DFT results

S substituting for Se (S_Se) (site 2 of 3) in Cd3 Se2 Te1 in Fdd2 (substituted fraction x = 1/8) was studied in r2SCANh, where its calculated maximum bandgap in the neighbourhood of the Fermi energy equals 1.571 eV and its calculated E_gap (HOMO-LUMO) equals 1.571 eV.